First-principles data

Compound  Space group  Case  Functional  Result
Ca2N  R-3m  -  r2SCAN+rVV10  current spin polarisation (positive for majority spin) 0.0 %; rms electron velocity at the Fermi level 5.20 10⁵ m/s; smallest unscreened plasma frequency for any polarisation direction 0.90 eV; resistivity × mean free path (ρλ) 32.2 10⁻¹⁶ Ω m²; ρλ along the best axis 22.2 10⁻¹⁶ Ω m²; ρ × λ (worst-case axis) 310.8 10⁻¹⁶ Ω m²
Th4Si3Te2  P-6m2  -  DFT (r2SCAN)  formation energy per atom -0.99 eV per atom
rock-salt lanthanum phosphide  #225  temperature: 300, doping: 20  a constant relaxation time in r2SCAN with spin-orbit coupling  n-type Seebeck coefficient S (CRTA, n = 10²⁰ cm⁻³, T = 300 K) -70 μV K⁻¹; S (p-type, 10²⁰ cm⁻³, 300 K, constant τ) 124 μV K⁻¹
Sr2H2IBr  #129  -  r2SCAN+rVV10  calculated density 4.48 g cm⁻³; energy relative to competing phases 1 meV/atom; cohesive energy 3.43 eV per atom
ScRhTe  F-43m  -  r2SCAN+rVV10, averaged at 300 K  direction-averaged hole mass 0.31 m_0
Ba3WO3N2  I4cm  temperature: 300  Boltzmann equation in PET-MAD, on a structure that the potential relaxed and DFT didn't  ratio of coherences' conductivity κ_C to total lattice thermal conductivity at 300 K (Boltzmann equation, machine-learned force field) 39 %; relative contribution of four-phonon processes to the scattering of heat-carrying modes at 300 K, from the Boltzmann transport equation with a machine-learned potential 21 %; MLIP-BTE mean free path Λ_50 at 50% thermal conductivity accumulation at 300 K 5.4 nm
Pt5GaP  #123  -  DFT (r2SCAN)  calculated density 16.94 g cm⁻³; energy relative to competing phases -15 meV/atom; cohesive energy 5.44 eV per atom; electronic DOS g(E_F) 0.14 per eV per atom
Nb6Cu4Ga3  P212121  -  DFT (r2SCAN)  rms electron velocity at the Fermi level 1.18 10⁵ m/s